Within r2SCAN+U and PBEsol+U, Cu$_2$NiO$_2$ (space group C2/c) is found to have a static relative permittivity of 10.5.

Within HSE06 + spin-orbit coupling, hole transport in RbYTe$_2$ (space group P6$_3$/mmc) is found to have a thermoelectric power (TEP) at 300 K with doping of 1e+18 per cubic centimetre of 459 uV/K, a thermoelectric power (TEP) at 300 K with doping of 1e+19 per cubic centimetre of 263 uV/K, a thermoelectric power (TEP) at 300 K with doping of 1e+20 per cubic centimetre of 82 uV/K and a thermoelectric power (TEP) at 300 K with doping of 1e+21 per cubic centimetre of 26 uV/K.

In$_2$GeS$_4$ (space group Pnma) was studied in HSE06 + spin-orbit coupling, where its undoped Seebeck coefficient at 900 K in the density-of-states scattering model equals -718 uV/K.

Within r²SCAN, ε-VO(PO$_4$) (space group Cc) is found to have a ΔE$_{hull}$ of 0.0 meV/atom, a cohesive energy of 5.61 eV atom⁻¹ and a volumetric mass density of 3.29 g/cm^3.

Within r²SCAN, CdZnSeS (space group P3m1) is found to have a vibrational contribution to the free energy at 50 K of 28 meV/atom, a vibrational contribution to the free energy at 100 K of 23 meV/atom, a vibrational contribution to the free energy at 200 K of 1 meV/atom, a vibrational contribution to the free energy at 298 K of -33 meV/atom, a vibrational contribution to the free energy at 600 K of -177 meV/atom and a vibrational contribution to the free energy at 1000 K of -429 meV/atom.

Within r2SCAN+rVV10, AlSe (space group P$\bar{6}$m2) (evaluated at temperature T = 300 K) is found to have a κ$_L$ of 24 W m-1 K-1, a phonon thermal conductivity of the isotopically pure crystal of 28 W m-1 K-1, a polycrystalline lattice thermal conductivity (100 nm grain size) of 11 W m-1 K-1, a lattice contribution to the thermal diffusivity of 16 mm²/s, a constant-volume volumetric heat capacity ρc_v of 1.48 MJ/(m³ K) and a heat-capacity-weighted anharmonic phonon linewidth as a percentage of frequency of 0.61.

Within r²SCAN, La(SeO$_4$)F (space group C2/m) is found to have a static relative permittivity of 8.0.

Ba2YGaTe5 (space group Cmc21) was studied in r2SCAN + spin-orbit coupling (remark: The undoped crystal's own electrons and holes change the coefficient by 10 μV/K or more up to 10¹⁸ per cm³ at 600 K and up to 10¹⁹ at 900 K, and the second set's often at heavier doping and lower temperature too. Those values, of which some even have their sign reversed, hang on the gap, and on giving electrons and holes the same relaxation time. r2SCAN usually makes a gap too narrow. HSE06 gives these bands a gap of 0.82 eV), where its undoped Seebeck coefficient at 300 K in the density-of-states scattering model equals -570 uV/K, its undoped Seebeck coefficient at 600 K in the density-of-states scattering model equals -342 uV/K and its undoped Seebeck coefficient at 900 K in the density-of-states scattering model equals -262 uV/K.

spinel CoFe2O4 (space group Fd-3m) was studied in r2SCAN+U, where its vibrational contribution to the free energy at 50 K equals 66 meV/atom, its vibrational contribution to the free energy at 100 K equals 65 meV/atom, its vibrational contribution to the free energy at 200 K equals 57 meV/atom, its vibrational contribution to the free energy at 298 K equals 42 meV/atom, its vibrational contribution to the free energy at 600 K equals -39 meV/atom and its vibrational contribution to the free energy at 1000 K equals -203 meV/atom.

Within r2SCAN+U, CrZrSnO$_6$ (space group P4$_2$nm) (evaluated at temperature T = 600 K) is found to have a wavenumber below which vibrational modes carry 50% of the heat current of 86 cm-1 and a wavenumber below which vibrational modes carry 90% of the heat current of 226 cm-1.

Ba$_2$Pt$_3$O$_8$ (space group C2/m) was studied in r²SCAN, where its strongest IR peak position equals 487 cm-1, its IR intensity of the most intense mode equals 1540 km/mol, its total infrared intensity equals 6785 km/mol and its highest LO frequency of the IR-active modes equals 639 cm-1.

Within HSE06 + spin-orbit coupling, hole transport in Na$_2$MgAlF$_7$ (space group Imma) (remark: The holes are so heavy that they may hop rather than move in bands, which the calculation assumes) is found to have a thermoelectric power (TEP) at 900 K with doping of 1e+18 per cubic centimetre of 892 uV/K, a thermoelectric power (TEP) at 900 K with doping of 1e+19 per cubic centimetre of 694 uV/K, a thermoelectric power (TEP) at 900 K with doping of 1e+20 per cubic centimetre of 495 uV/K and a thermoelectric power (TEP) at 900 K with doping of 1e+21 per cubic centimetre of 298 uV/K.